Formula & Symmetry & System & Theory & Remark & Result \\
\hline
alpha-Al2O3 & R-3c & Cl on O's site next to interstitial H, charge +2 & r2SCAN & such values missed their lab check & O 1s binding energy shift relative to defect-free bulk in the initial-state approximation (single atom 1.8 Å from the defect centre) 0.96 eV; initial-state O 1s core-level binding-energy shift relative to the perfect crystal (single atom 2.0 Å from the defect center, lower value of the 2 inequivalent sites at that distance) 1.21 eV; initial-state O 1s core-level shift (CLS, binding-energy scale) from pristine bulk for one atom in the shell 2.0 Å from the defect center, higher in value of the shell's 2 site classes 2.01 eV; O 1s binding energy shift relative to defect-free bulk in the initial-state approximation (single atom 2.1 Å from the defect centre) 0.82 eV; O 1s binding energy shift relative to defect-free bulk in the initial-state approximation (single atom 2.3 Å from the defect centre) -0.36 eV; initial-state O 1s core-level binding-energy shift relative to the perfect crystal (single atom 3.3 Å from the defect center, lower value of the 2 inequivalent sites at that distance) 1.29 eV \\
baddeleyite-type HfO$_{2}$ & - & Br substitutional on O, net charge +1, at the O lattice position having 3 Hf atoms 2.04 to 2.14 Å away & r2SCAN & such values missed their lab check & O 1s binding energy shift relative to defect-free bulk in the initial-state approximation (single atom 2.6 Å from the defect centre) 0.11 eV; initial-state O 1s core-level binding-energy shift relative to the perfect crystal (single atom 2.7 Å from the defect center, lower value of the 2 inequivalent sites at that distance) -0.02 eV; initial-state O 1s core-level shift (CLS, binding-energy scale) from pristine bulk for one atom in the shell 2.7 Å from the defect center, higher in value of the shell's 2 site classes 0.24 eV; O 1s binding energy shift relative to defect-free bulk in the initial-state approximation (single atom 2.8 Å from the defect centre) 0.19 eV; initial-state O 1s core-level binding-energy shift relative to the perfect crystal (single atom 2.9 Å from the defect center, lower value of the 2 inequivalent sites at that distance) 0.14 eV; O 1s BE(defective) − BE(pristine), initial state only, 2-atom mean for the higher-valued of 2 kinds of site at 2.9 Å from the defect centre 0.24 eV \\